Simulation summary

r2SCAN+rVV10 run on Nb2CN (space group P4/mmm, #123), [001], [110] shear strain component = +1.5% finished: calculated VBM–CBM gap = 0.0 eV
PBE0 run on Sn3SiO8 (space group R-3), +3% uniaxial strain along [11-20] finished: calculated VBM–CBM gap = 3.5 eV